Computed values

crystal & space group & theory & elastic shear modulus [GPa] & Young's modulus of elasticity [GPa] \\
\hline
ordered Sr$_{0.25}$Ca$_{0.75}$O & Cmmm, No. 65 & DFT-r2SCAN & 74 & 181 \\
ZrMn$_3$Pd$_{12}$ & P4/mmm, No. 123 & DFT-r2SCAN & 63 & 167 \\
Th$_7$Co$_3$ & P6$_3$mc, No. 186 & DFT-r2SCAN & 23 & 62 \\
Ra$_3$La$_4$O$_9$ & Cc, No. 9 & DFT-r2SCAN & 31 & 79 \\
Sr$_4$Ca$_{11}$AgO$_{16}$ & I4/mmm, No. 139 & DFT-r2SCAN & 54 & 139 \\
Tl2Ni3F8 & C2/m & r2SCAN+U & 13 & 35 \\
Co$_3$Pt$_2$Ga$_8$ & Cmmm, No. 65 & DFT-PBEsol & 52 & 140 \\
Sc$_2$Cd$_3$Si & Pmc2$_1$, No. 26 & DFT-r2SCAN & 41 & 105 \\
Mo$_3$S$_3$I & R-3, No. 148 & r2SCAN+rVV10 & 27 & 70 \\
Sc$_3$Sb$_2$Se & Immm, No. 71 & r2SCAN+rVV10 & 48 & 119 \\
rubidium tetrafluoroaluminate & P4/mbm, No. 127 & r2SCAN+rVV10 & 39 & 96 \\
PrNiIn$_4$ & Cmcm, No. 63 & r2SCAN+rVV10 & 38 & 97 \\
CaFe$_3$O$_5$ & Cmcm, No. 63 & DFT-r2SCAN & 82 & 214 \\
La3ZnN & Pm-3m & DFT-r2SCAN & 37 & 94 \\
Na$_2$HgPb & Cmcm, No. 63 & r2SCAN+rVV10 & 12 & 31 \\
ScPt$_{12}$B$_6$ & Cmc2$_1$, No. 36 & DFT-r2SCAN & 45 & 127 \\
Pt$_{15}$IrSe$_{16}$ & Fmmm, No. 69 & DFT-r2SCAN & 25 & 71 \\
Hf15ReO32 & P1 & DFT-r2SCAN & 108 & 273 \\
Y$_2$Ni$_2$Cu$_{15}$ & C2/m, No. 12 & DFT-r2SCAN & 60 & 157 \\
Ba5(BO3)3Cl & C2221 & DFT-r2SCAN & 24 & 64 \\
ScCu4Al & Cmmm & DFT-r2SCAN & 60 & 155 \\
calcium-ferrite-type NaFeSnO$_4$ & - & r2SCAN+U & 74 & 187 \\
Cu$_3$VO$_6$ & Cmc2$_1$, No. 36 & r2SCAN+U & 33 & 83 \\
Ca$_7$Ga$_3$N$_2$ & Cmmm, No. 65 & DFT-r2SCAN & 35 & 86 \\
ordered Mg$_{0.5}$Cd$_{0.5}$O & R-3m, No. 166 & DFT-r2SCAN & 77 & 198 \\
CsDyCdTe3 & Cmcm & r2SCAN+rVV10 & 15 & 36 \\
Ca$_2$BiFeS$_5$ & Pnma, No. 62 & r2SCAN+rVV10 & 18 & 46 \\
Nb$_2$Si & Pnma, No. 62 & DFT-r2SCAN & 112 & 283 \\
C14 FeBe2 & P63/mmc & DFT-r2SCAN & 157 & 351 \\
Y$_5$GaSe$_5$ & C2/m, No. 12 & DFT-r2SCAN & 40 & 98 \\
ZrTaSi & I4/mmm & DFT-r2SCAN & 74 & 192 \\
HoTaN$_2$ & Pnma, No. 62 & DFT-r2SCAN & 159 & 390 \\